DFT results

| crystal | symmetry | method | ΔE_f [eV/atom] |
|---|---|---|---|
| Sc2NiPt | Amm2 | DFT-r2SCAN | -0.86 |
| TlTmCdCl6 | P-31c, trigonal | r2SCAN+rVV10 | -1.94 |
| K2Ga2As3 | P21/c, monoclinic | r2SCAN+rVV10 | -0.59 |
| Ac2FeIrO8 | P-1, triclinic | r2SCAN+U | -2.12 |
| Ga2TaSbO8 | Cmmm, orthorhombic | DFT-r2SCAN | -2.20 |
| Sr3Pt8Sn | R3m, rhombohedral | DFT-r2SCAN | -0.78 |
| Zn7(SO4)2(OH)10 | P-1, triclinic | DFT-r2SCAN | -1.40 |
| Na3ScI4Br2 | C2, monoclinic | r2SCAN+rVV10 | -1.57 |
| Zr4SbAs2P | P-6m2 | DFT-r2SCAN | -1.25 |
| Ba4MgCd | P4/mmm, tetragonal | DFT-r2SCAN | -0.15 |
| SmAuAl | Pnma, orthorhombic | DFT-r2SCAN | -0.85 |
| GdRhAsO | P4/nmm | DFT-r2SCAN | -2.10 |
| Ni3Pd5 | Cmmm, orthorhombic | DFT-r2SCAN | 0.03 |
| Cs2RbAs2Cl9 | P-3m1, trigonal | r2SCAN+rVV10 | -1.59 |
| η-W3Ni3C | - | DFT-r2SCAN | -0.01 |
| CsAg2TcBr8 | P-1, triclinic | r2SCAN+rVV10 | -0.73 |
| Y2SiP | Cmcm, orthorhombic | DFT-r2SCAN | -1.37 |
| VPt12Zn3 | P4/mmm, tetragonal | DFT-r2SCAN | -0.43 |
| Ti10Sn6Si | P-31m, trigonal | DFT-r2SCAN | -0.48 |
| BaYbCdP2 | Cmc21, orthorhombic | r2SCAN+rVV10 | -1.16 |
| YTaNi2Sn2 | Pmn21, orthorhombic | DFT-r2SCAN | -0.53 |
| CsP | P212121, orthorhombic | r2SCAN+rVV10 | -0.57 |
| CaRh6Si3As | P-6m2, hexagonal | DFT-r2SCAN | -0.86 |
| Sr2LaV3O9 | C2/m, monoclinic | r2SCAN+U | -3.06 |
| SrAu8Al4 | I4/mmm | DFT-r2SCAN | -0.46 |
| La6Sb2Se3S | C2/m, monoclinic | r2SCAN+rVV10 | -2.03 |
| Y3Rh2In4 | P-6, hexagonal | DFT-r2SCAN | -0.79 |
| Li4MnV3(PO4)4 | Pm | r2SCAN+U | -2.54 |
| Sc2V2C3 | C2/m, monoclinic | DFT-r2SCAN | -0.67 |
| SiI2Br | C2/m, monoclinic | r2SCAN+rVV10 | -0.53 |
| Ta2Ga3Al4 | C2/m, monoclinic | DFT-r2SCAN | -0.21 |
| Rb4NpPu3Te8 | R-3m | r2SCAN+rVV10 | -1.45 |